{"formula": "diamond cubic Si", "case": "substitutional indium atom paired with a substitutional tellurium atom, total magnetization (μB): 0 for q = +1, 1 for q = 0", "xc": "HSE06", "remark": "depends on the cell's size; from an extrapolated curve; such barriers missed their lab check, and real ones can be far lower", "classical e⁻ capture barrier (CCD curve crossing, q_initial = +1) [eV]": 0.03}
{"formula": "corundum-type Ga2O3", "case": "chlorine-for-oxygen substitution, q = +1, defect density 1×10²⁰ cm⁻³, without phonon-carrier scattering", "xc": "HSE06 (partly with r2SCAN force constants) + T-matrix and Boltzmann transport", "remark": "the same calculation in r2SCAN missed its lab check on dopants that give free carriers; the defect's scattering is probably a little low", "κ_lat perpendicular to c at 300 K [W/m·K]": 12.9, "lattice thermal conductivity along the c axis at 300 K [W/m·K]": 14.2}
{"formula": "OH-terminated amorphous SiO2 (4.1 OH nm⁻²)", "case": "band of the rock of SiH3 bonded to O (2 modes per cell) at the reacting site after the step O-H* + SiH3(NiPr2) → O-SiH3* + HNiPr2, A_cell = 1.5 nm²", "xc": "r2SCAN+rVV10", "remark": "such values missed their lab check in r2SCAN+rVV10; one small patch, and a learned potential made the glass; the product may have lower forms; less sure, as it couples to atoms that were held", "harmonic band position averaged over modes with intensities as weights [cm^-1]": 743}
{"formula": "TaF5/Si-terminated TaSi2(10-12) with an H precoverage of 13.8 nm⁻²", "case": "lateral cell area: 1.53 nm²", "xc": "optB88-vdW//rev-vdW-DF2", "remark": "the same calculation in rev-vdW-DF2 missed its lab check on clean surfaces; it binds differently on the clean surface", "adsorption energy relative to that on the clean surface (positive = destabilized) [eV]": 0.13}